DFT results

[Co(C₆H₅O₂)(H₂O)₄]⁺(aq), octahedral, quartet, ligand bound by 1 phenolic O and 1 phenolic OH, protonated at coordinated phenolic O; ligand, in any protonation state: catecholate by ωB97M-V/SMD//B3LYP-D4 with no outer waters => Wiberg bond order from Co to the ligand's phenolic O 0.27, Wiberg bond order from Co to the ligand's phenolic OH 0.12, WBI for the Co–O_water bond 0.15